compound	space group	case	method	volume [Å³/atom]
C6H8N2S2	P21/c	at 4.5 GPa	rVV10	8.7